Calculated properties

With r2SCAN, we obtain for BaMoFeP2 (I-4m2) a shortest Fe–P bond length of 2.38 angstrom, a shortest Mo–P bond length of 2.38 angstrom and a shortest Ba–P bond length of 3.37 angstrom.
Calculations on γ′-Cu3Al with r2SCAN yield a mean Bader effective charge QB of Cu of -0.55 e and a mean Bader effective charge QB of Al of 1.64 e.